{"formula": "La2IrO6", "sg": "No. 14", "xc": "DFT (r2SCAN)", "compression modulus [GPa]": 81}
{"formula": "LaNi2Sb2", "sg": "No. 129", "xc": "DFT (r2SCAN)", "volume [Å3/atom]": 20.2}
{"formula": "MgAlBO4", "sg": "No. 62", "xc": "r²SCAN+U, scaled to measurement", "photoluminescence (PL) emission energy of divalent manganese from r2SCAN with a Hubbard U correction [eV]": 1.80}
{"formula": "Pt3In4Sn", "sg": "R-3m", "case": "interstitial H", "xc": "r²SCAN+rVV10", "remark": "in a cell of 24 atoms", "binding energy Eb of one inserted H atom [eV]": -0.59, "relaxation volume of one H interstitial [Å³]": 4.9}